First-principles data

1. bare a-HfO2, reaction MoO2Cl2 → MoO2Cl* + Cl* at a full inhibitor layer of aniline (bound by aniline → C6H6N* + H*; 1.7 per nm²), less one molecule per cell,, 1.19 nm² cell, gas at 10 Pa: transition-state theory on optB88-vdW//r²SCAN+rVV10 (remark: not checked against measurements; an upper limit; one patch of a glass that a learned potential made; the reference layer relaxed to a lower form; with estimated vibrations) log10(net TOF / s⁻¹) at 250 °C, without competing reactions 4.2, log10(net TOF / s⁻¹) at 400 °C, without competing reactions 4.1, log10(net TOF / s⁻¹) at 550 °C, without competing reactions 2.4
2. dried non-crystalline SiO2 featuring exposed, strained Si sites and free OH groups at an areal density of 1.4 nm⁻², methoxo(methyl)bis(methylcyclopentadienyl)hafnium adsorbed, 1.45 nm² cell: r²SCAN+rVV10 (remark: one patch of a glass that a learned potential made; the slab has a lower form) adsorption-induced change in cell dipole moment, positive with the positive end outward 0.40 e Å, vibrational zero-point term in the adsorption energy 0.16 eV, adsorption entropy ΔS_ads at 250 °C and 1 bar, harmonic approximation -268 J/(mol K)